First-principles data

scalar-relativistic ωB97M-V predicts that an isolated pair of neutral Zn and Se atoms (lowest electronic state found, relative to the separate atoms) (remark: not checked against measurements) has an interaction energy (2 Å apart) of -0.757 eV and an interaction energy (2.2 Å apart) of -0.979 eV.

harmonic transition-state theory on rev-vdW-DF2 predicts that the reaction H2O* + Cl* → HCl* + OH* on Al-terminated Al3Ta(110) (remark: this method missed its lab check on barriers) has a log10 of the backward rate constant in s⁻¹ (300 °C, per site at unit coverages) of 11.6.

rev-vdW-DF2 predicts that the BCl$_{3}$/RuAl(110) adsorption system with a bare substrate (coverage 1.00 per nm², reacted: split into BCl2 (on Ru) and Cl (on Al and Ru), 1 B-Cl bond opened) (remark: the same calculation in r2SCAN+rVV10 missed its lab check; other products may be lower) has a reactive adsorption energy from the gas (negative if exothermic) of -2.41 eV.

r2SCAN+rVV10 predicts that t-HfO$_{2}$:Mg (P42/nmc) with 3.12% Mg on the cation sublattice and 1.56% charge-compensating V_O on the O sublattice (stress-free, one quasi-random Hf31MgO63 cell) (remark: not checked against measurements) has a calculated band gap (counting any defect levels) of 4.87 eV.